HSE06 gives WSnSSe3 in #6 (remark: doubtful: it includes the strain energy of another functional's geometry) a ΔEf of -0.30 eV per atom.
AM05 predicts that SnZn2Ag4SiO8 in #1 (remark: doubtful: it includes the strain energy of another functional's geometry) has a ΔEf of -1.14 eV per atom.
HSE06 predicts that Zn3Hg2MgSe6 in #25 has a ΔEf of -0.76 eV per atom.
PET-MAD-S 1.6 (machine-learned potential) gives AlWTiC in #187 a ΔEf of -0.51 eV per atom.
PET-MAD-S 1.6 (machine-learned potential) predicts that Ti3MoS6Se2 in #12 has a ΔEf of -1.22 eV per atom.
rVV10 gives C21H12OS2 in #13 a ΔEf of -0.07 eV per atom.
PBEsol gives HgGeSe in P21/m a ΔEf of -0.13 eV per atom.
r2SCAN+D3(BJ) predicts that Al4Ga2Sb5As in #8 (remark: doubtful: it includes the strain energy of another functional's geometry) has a ΔEf of -0.25 eV per atom.
r²SCAN gives Al5Mn2Hf in #139 (remark: doubtful: it includes the strain energy of another functional's geometry) a ΔEf of -0.39 eV per atom.
MS0 gives SnSSe in Pm (remark: doubtful: it includes the strain energy of another functional's geometry) a ΔEf of -0.37 eV per atom.
optB88-vdW predicts that TaMn4PtC2 in Immm (remark: doubtful: it includes the strain energy of another functional's geometry) has a ΔEf of -0.21 eV per atom.
MS1 gives InCuSc2O5 in #156 a ΔEf of -2.30 eV per atom.
LDA gives PtNiHf6 in #200 a ΔEf of -0.32 eV per atom.
PBEsol gives Pb2SSe in #141 a ΔEf of -0.54 eV per atom.
HSE06 predicts that PtSnWS6 in #156 (remark: doubtful: it includes the strain energy of another functional's geometry) has a ΔEf of -0.37 eV per atom.
PBEsol predicts that Cu7Si2 in #164 has a ΔEf of -0.07 eV per atom.
r²SCAN gives TaVS5 in P-1 (remark: doubtful: it includes the strain energy of another functional's geometry) a ΔEf of -0.79 eV per atom.
r²SCAN predicts that ZnHg2BeTe4 in #115 has a ΔEf of -0.32 eV per atom.
PET-OMat-S (machine-learned potential) gives Cu4Zn2Ni in #160 a ΔEf of -0.01 eV per atom.
LDA gives WTi2S6 in P-31m (remark: doubtful: it includes the strain energy of another functional's geometry) a ΔEf of -1.08 eV per atom.
LDA gives ZrSnPtS6 in P3m1 (remark: doubtful: it includes the strain energy of another functional's geometry) a ΔEf of -0.91 eV per atom.
r2SCAN+SOC predicts that CuSrSb in #194 has a ΔEf of -0.84 eV per atom.
optB88-vdW predicts that PdUAs2 in #129 (remark: doubtful: it includes the strain energy of another functional's geometry) has a ΔEf of -0.62 eV per atom.
HSE06 predicts that HgAu2SiS2Se2 in #42 has a ΔEf of -0.22 eV per atom.
PET-MAD-S 1.6 (machine-learned potential) predicts that Au4SnGeSb2 in Imma (Imma order with 46% unlike pairs) (remark: doubtful: it relaxed to a cell whose proportions differ from the given one's by over 8%) has a ΔEf of 0.08 eV per atom.
r²SCAN gives Zn2Cu2Mg3P4 in #164 a ΔEf of -0.47 eV per atom.
SevenNet-0 (machine-learned potential) predicts that Al4PtRu3 in #47 has a ΔEf of -0.84 eV per atom.
MS1 gives TiZr2Hf2O10 in #160 (remark: doubtful: it includes the strain energy of another functional's geometry) a ΔEf of -3.44 eV per atom.
HSE06+D3(BJ) gives Sb2STe2 in #10 (remark: doubtful: it includes the strain energy of another functional's geometry) a ΔEf of -0.13 eV per atom.
r²SCAN gives Tl3Pu in #221 a ΔEf of -0.17 eV per atom.
AM05 predicts that GaFeV2 in #40 (remark: doubtful: it includes the strain energy of another functional's geometry) has a ΔEf of -0.29 eV per atom.
PBEsol gives HgSbP in #160 a ΔEf of 0.13 eV per atom.